First-principles data

With r²SCAN+rVV10, we obtain for Bi2B3Br3 (P1) a total magnetic moment per atom of 0.0 Bohr magnetons per atom.
With r2SCAN, we obtain for AgGaSi₃H₂Cl₃ (C2/m) a total magnetic moment per atom of 0.0 Bohr magnetons per atom.
Calculations on Ca10VO4(PO4)5F2 (Pm) with r2SCAN yield a total magnetic moment per atom of 0.0 Bohr magnetons per atom.
With r²SCAN+rVV10, we obtain for silver bismuth tetraiodide (AgBiI₄) (P4₁22) a total magnetic moment per atom of 0.0 Bohr magnetons per atom.
With r²SCANh, we obtain for Mg₃Ga₂Te₄O₁₈ (P321) a total magnetic moment per atom of 0.0 Bohr magnetons per atom.
Calculations on Pd₉Zn₉Si₂ (P2/m) with r2SCAN yield a total magnetic moment per atom of 0.0 Bohr magnetons per atom.
With r2SCAN, we obtain for Mo₃CoGe₈ (C2/m) (remark: the magnetic order is undecided) a total magnetic moment per atom of 0.0 Bohr magnetons per atom.
Calculations on Sc6V24C25 (Cm) with r2SCAN yield a total magnetic moment per atom of 0.0 Bohr magnetons per atom.
With r²SCAN+rVV10, we obtain for Li2ZnGeSe4 (I-4) a total magnetic moment per atom of 0.0 Bohr magnetons per atom.
Calculations on Fe₂ZrGa (Fm3̄m) with r2SCAN (remark: the magnetic order is undecided) yield a total magnetic moment per atom of 1.2 Bohr magnetons per atom.
Calculations on HgCdOSe (Pca21) with r2SCAN yield a total magnetic moment per atom of 0.0 Bohr magnetons per atom.
With r2SCAN, we obtain for Zr₂Ga (P6₃/mmc) a total magnetic moment per atom of 0.0 Bohr magnetons per atom.
With r2SCAN, we obtain for Hf₁₂Si₁₃ (Pmmn) a total magnetic moment per atom of 0.0 Bohr magnetons per atom.
Calculations on Ca5YGe3 (Imm2) with r2SCAN yield a total magnetic moment per atom of 0.0 Bohr magnetons per atom.
With r²SCAN+rVV10, we obtain for ScGaTeO6 (P42nm) a total magnetic moment per atom of 0.0 Bohr magnetons per atom.
Calculations on BiZnO₃ (R3) with r2SCAN yield a total magnetic moment per atom of 0.0 Bohr magnetons per atom.
Calculations on Mn₂IrB₂ (Cmmm) with r2SCAN yield a total magnetic moment per atom of 0.0 Bohr magnetons per atom.
Calculations on Be49C17N10 (F-43m) with r2SCAN yield a total magnetic moment per atom of 0.0 Bohr magnetons per atom.
Calculations on monoclinic lead tellurite with r2SCAN yield a total magnetic moment per atom of 0.0 Bohr magnetons per atom.
Calculations on Lu₂ReRu₃ (P6₃/mmc) with r2SCAN yield a total magnetic moment per atom of 0.0 Bohr magnetons per atom.
Calculations on PbBi (Cmcm) with r²SCAN+rVV10 yield a total magnetic moment per atom of 0.0 Bohr magnetons per atom.
Calculations on AuB₆N₄ (P3̄) with r2SCAN yield a total magnetic moment per atom of 0.0 Bohr magnetons per atom.
With r2SCAN, we obtain for Li₃InGeSe₅ (Pna2₁) a total magnetic moment per atom of 0.0 Bohr magnetons per atom.
Calculations on AgAu₅ (R32) with r2SCAN yield a total magnetic moment per atom of 0.0 Bohr magnetons per atom.
With r2SCAN, we obtain for bismutohauchecornite (Bi₂Ni₉S₈) a total magnetic moment per atom of 0.0 Bohr magnetons per atom.
With r2SCAN, we obtain for Ce₅Si₄ (P6/mmm) (remark: the magnetic order is undecided) a total magnetic moment per atom of 0.6 Bohr magnetons per atom.
Calculations on L12 TmPt₃ with r2SCAN (remark: 4f moments left out) yield a total magnetic moment per atom of 0.0 Bohr magnetons per atom.
Calculations on MgInI₃ (Cmcm) with r2SCAN yield a total magnetic moment per atom of 0.0 Bohr magnetons per atom.
Calculations on Ta₅Ir₃₁Pd₄ (P6̄m2) with r2SCAN yield a total magnetic moment per atom of 0.0 Bohr magnetons per atom.
Calculations on LuThSi₂ (C2/c) with r2SCAN yield a total magnetic moment per atom of 0.0 Bohr magnetons per atom.
With PBEsol, we obtain for Ba6AgS5 (P-3m1) a total magnetic moment per atom of 0.0 Bohr magnetons per atom.
With r²SCANh, we obtain for K₆LaIrTa₆O₂₁ (R3̄) a total magnetic moment per atom of 0.0 Bohr magnetons per atom.